DFT (LDA) gives LaY [P4/mmm] (remark: doubtful: the cell and its end members may not have kept one structure) an energy of mixing from La and Y in the Fm-3m structure of 14.10 meV/atom.